* ordered InTe<sub>0.5</sub>Se<sub>0.5</sub>, free-standing 2D crystal: r²SCAN hole effective mass (harmonic mean over directions) 0.767 mₑ
* ordered Sc<sub>0.8</sub>Ga<sub>0.2</sub>N (space group Immm): r²SCAN+rVV10 heat of formation -1.83 eV atom⁻¹
* PbSrF<sub>4</sub> (space group R-3m): optB88-vdW (remark: without LO-TO splitting) top zone-centre optical mode 309 cm^-1
* ordered Ga<sub>0.75</sub>In<sub>0.125</sub>Al<sub>0.125</sub>N (space group P-42m), +1% biaxial strain in (001), no Poisson relaxation: HSE06@PBE calculated E<sub>g</sub> (direct) 2.649 eV